Calculated properties

| Formula | Symmetry | System | Theory | Remark | Result |
|---|---|---|---|---|---|
| β-cadmium orthotellurate | - | - | DFT (r2SCAN) | - | theoretical density 6.88 g cm⁻³; E_hull (compound itself excluded from the hull) -60 meV per atom; cohesive energy Ec 3.57 eV per atom |
| CaAl4 | No. 139 | - | DFT (r2SCAN) | - | redness minus yellowness (a* − b*) 9 |
| CaIrSi2 | No. 63 | - | DFT (r2SCAN) | - | magnetic moment 0.00 μB/atom |
| LiTlO2 | No. 166 | - | DFT (r2SCAN) | without LO-TO splitting | highest Γ-point phonon frequency 445 cm⁻¹ |
| YIrC2 | Amm2 | - | DFT (PBEsol) | - | intrinsic (phonon-limited) resistivity along the easy transport direction at 300 K 20.34 μΩ·cm; maximum-to-minimum directional resistivity ratio 3.32; ρph(77 K) from Ziman's resistivity formula 4.68 μΩ·cm; relative temperature coefficient of the electron-phonon resistivity, d(ln ρ)/dT, at 300 K 0.41 % per K; Drude scattering time τ at 300 K 12.8 fs; unscreened plasma energy ħω_p calculated with the PBEsol functional 3.25 eV |
| LiRu2Rh2 | R3m | - | DFT (r2SCAN) | - | magnetic moment 0.00 μB/atom |
| PdAs2 (palladium diarsenide) | No. 15 | - | r2SCAN+rVV10 | without LO-TO splitting | highest Γ-point phonon frequency 270 cm⁻¹ |
| Rb3CuI4 | No. 217 | NM calculation | r2SCAN+rVV10 | - | theoretical density 4.38 g cm⁻³; cohesive energy Ec 2.83 eV per atom |
| LiW3O9 | No. 164 | - | DFT (r2SCAN) | - | root-mean-square band velocity at EF 7.99 10⁵ m/s |
| NiSbTe | No. 156 | - | r2SCAN+rVV10 | - | mean atomic volume 22.2 A^3/atom |
| SnRuSe | No. 31 | element: Sn | a learned potential, harmonic, on a structure that the potential relaxed and DFT didn't | - | lowest Γ-point optical phonon frequency from a machine-learned potential (negative if imaginary) 88 cm⁻¹; highest Γ-point phonon frequency without LO-TO splitting (machine-learning potential) 289 cm⁻¹; lowest phonon frequency at cell-doubling wavevectors from a machine-learning potential (negative if imaginary) 59 cm⁻¹; MLIP minimum phonon frequency ω_min (negative if imaginary, otherwise 0) 0 cm⁻¹; highest phonon wavenumber calculated with a machine-learning force field 293 cm⁻¹; first moment of the normalised phonon DOS from a machine-learned potential 181 cm⁻¹ |
| Li2PdSi | F-43m | - | DFT (r2SCAN) | - | magnetic moment 0.00 μB/atom |